When intact adsorbed SiMe3Cl on surface-fluorinated monoclinic HfO2(001) bearing 7.6 bridging fluorine atoms per square nanometer (0.95 nm⁻² coverage) is calculated with r2SCAN on r2SCAN+rVV10 geometries (remark: one of several forms of this termination; the surface is metastable, as it has a lower form; at best metastable, as a reacted form is lower), the shift of the vacuum level by the adsorbate (relative to the adsorbate-free surface) is -1.07 eV.
When the etch step (*Si)2(*SiI)SiI + I(g) → Si-I-Si, with the radical bridging the two atoms whose bond has parted (I• breaking the Si-Si back bond) on Si(100)-(2×1), with one I on each dimer atom (1.18 nm² cell) is calculated with HSE06-D3(BJ)//r2SCAN+rVV10 (remark: this method missed its lab check on barriers; a higher saddle may lie on the way; a lower path may exist; includes the strain of a crowded layer; its electronic state is in doubt; semilocal DFT tends to lower or remove radicals' barriers; the saddle may be that of another motion; without the halogen atom's spin-orbit coupling), the transition-state energy (relative to the separated reactants) is 0.75 eV.
We ran ωB97M-V/C-PCM//B3LYP-D4 on the Si–N bond-breaking reaction between H2F3⁻ and a cluster mimicking silicon nitride (Si(NH2)(OH)2-NHSiH3) under aqueous conditions (associative pathway, 3 additional explicit waters, etchant concentration 1 mol/L) (remark: this method missed its lab check; probably overstates the barrier, as another protonated group would leave first; ωB97M-V's Si-N barriers are far below those from measured etch rates) and found that its Gibbs energy barrier at 25 °C (largest rise from the reactants or any minimum reached first) is 43.2 kJ/mol and its log10 of the Eyring rate per bond in s⁻¹ (25 °C, 1 mol/L of etchant) is 5.2.
When a substitutional vanadium impurity at the Al site in ordered Sc0.125Al0.875N [Cm, #8] (alloy with ordered site occupancy, 2a crystallographic site with 4 adjacent nitrogen atoms, 1.91 Å away on average) is calculated with DD-RSH-CAM (remark: this method missed its lab check on levels), the emission width at 300 K (electron capture at charge +1) is 0.71 eV.
We ran harmonic transition-state theory on optB88-vdW//rev-vdW-DF2 on O loss from MoO2(acac)2* to give MoO(acac)2*, with O left adsorbed, on Mo(110) already covered by 4.6 adsorbed H per nm² (1.75 nm² cell, acac: acetylacetonate) (remark: the same calculation in rev-vdW-DF2 missed its lab check on clean surfaces' barriers; an adsorbed state may be short-lived; may be too fast, as any rise to the separated fragments isn't counted) and found that its log10 of the forward rate constant in s⁻¹ (200 °C) is 10.6, its log10 of the forward rate constant in s⁻¹ (300 °C) is 11.0 and its log10 of the forward rate constant in s⁻¹ (400 °C) is 11.3.
When F on N's site next to P on N's site in wurtzite GaN [P63mc] (charge +1, spin 1/2, about C1 symmetry, nucleus: N with 4 Ga at 1.92 to 1.96 Å, 3.43 Å from the atom with the most spin, mean of 2 alike) is calculated with PBEsol on HSE06 geometries (remark: this charge is never the stable one; the sign means little, as η is near 1), the quadrupole coupling eQVzz/h of ¹⁴N is 0.32 MHz.
We ran r2SCAN+rVV10 with PBEsol's Born charges and ε∞ on NaTaO3 in its perovskite form ((110) film at +2% biaxial strain, space group Pna21, pseudocubic axes a ≤ b, single domain at 0 K and fixed strain) (remark: this method missed its lab check; functionals disagree on how polar it is; the cell is polar, so this may be a frozen ferroelectric's response; its force constants are noisier than usual; the soft mode is very sensitive to the pseudopotentials) and found that its mean static permittivity is 156, its static permittivity normal to the film is 96.2, its static permittivity along a is 112, its static permittivity along b is 112 and its static permittivity along c is 242.
When gaseous Se(NEtMe)2⁻ (doublet, in loosely held pieces, anion of: bis(ethylmethylamido)selenium) is calculated with ωB97X-D3(BJ), the shortest Se-N distance is 1.911 Å.